Simulation summary

* Ra$_{2}$S(01-11) surface (#164): r2SCAN+D4 workfunction 2.23 eV
* Ir$_{7}$Mg$_{4}$Si$_{6}$(111) surface (#229): r2SCAN workfunction 4.65 eV
* PtFe(101) surface (#141): r2SCAN workfunction 4.10 eV
* CaF2-type Al$_{2}$Pt(110) surface: r2SCAN workfunction 4.58 eV
* Sr3Ca2Pb3 (P63/mcm), (11-22) surface: r2SCAN workfunction 2.96 eV
* TiZr$_{2}$HfC$_{2}$N$_{2}$(021) surface (#65): PBEsol workfunction 2.99 eV
* Ni$_{7}$Co(110) surface (#225): r2SCAN workfunction 4.47 eV
* OsGe$_{2}$(110) surface (#64): r2SCAN+rVV10 workfunction 4.82 eV
* Ti$_{2}$HfC$_{2}$(01-13) surface (#164): r2SCAN workfunction 3.51 eV
* GaCu$_{3}$Ni$_{12}$V$_{4}$(001) surface (#11): r2SCAN workfunction 4.93 eV
* V3O (C2/m), (201) surface: r2SCAN workfunction 3.90 eV
* Pt$_{6}$Co$_{2}$B(311) surface (#225): r2SCAN workfunction 5.16 eV
* Al$_{9}$Co$_{2}$Sr(10-10) surface (#191), spin polarization neglected: r2SCAN workfunction 3.58 eV
* Hg$_{2}$Ru$_{6}$Ta$_{11}$(001) surface (#139): PBEsol workfunction 3.97 eV
* PtCu2Be9 (P-4m2), (110) surface: r2SCAN workfunction 4.74 eV
* PtSbAs(011) surface (#62): LDA workfunction 5.06 eV
* Hf$_{2}$MgN$_{3}$(102) surface (#62): r2SCAN workfunction 2.15 eV
* MgFe2Ir4Be (I41/amd), (211) surface: r2SCAN workfunction 4.49 eV
* Cu$_{2}$ZrScAs$_{3}$(11-3) surface (#11): r2SCAN workfunction 4.37 eV
* Pt$_{2}$Ni$_{2}$H(0001) surface (#166): r2SCAN workfunction 5.30 eV
* ThYSi$_{2}$(111) surface (#51): r2SCAN workfunction 3.43 eV
* Ni$_{2}$Ti$_{2}$Hf(20-3) surface (#12), spin polarization neglected: r2SCAN workfunction 3.48 eV
* V$_{2}$GeSiAs$_{2}$(001) surface (#115): r2SCAN workfunction 5.16 eV
* Zr3H5 (C2/m), (13-1) surface: r2SCAN workfunction 3.84 eV